{"compound": "otherwise clean AlN(10-10)", "system": "reaction NH2* + H* → NH* + H2(g) (elimination from an adsorbed fragment; the group's H leaves with the other site's H) at two bonded surface atoms (Al-NH2 and N-H), 1.23 nm² cell", "method": "r2SCAN+rVV10", "remark": "a structure isn't fully relaxed; the surface rearranged as it relaxed", "d(H–H) at the TS (bond formed) [Å]": 0.82, "R(N-H) in the transition-state geometry, shorter of the two bonds broken [Å]": 1.87, "TS bond length of the longer of the two N–H bonds that are cleaved [Å]": 1.87, "minimum possible magnitude of the imaginary frequency at the saddle point [1/cm]": 638}